{"formula": "Al2GaInO6", "sg": "Cm", "case": "-1% uniaxial strain parallel to [100]", "xc": "PBE+D3", "conduction-band effective mass [m0]": 0.27}
{"formula": "HfZrS4", "case": "sheet", "xc": "WC", "remark": "doubtful", "conduction-band effective mass [m0]": 0.49}
{"formula": "Ta2O5", "sg": "Pmmn", "case": "-0.75% uniaxial strain along [001]", "xc": "revPBE", "conduction-band effective mass [m0]": 0.41}
{"formula": "Ca4P2O", "sg": "I4/mmm", "case": "biaxially strained by +1.5% in the (110) plane", "xc": "GLLB-SC", "conduction-band effective mass [m0]": 0.34}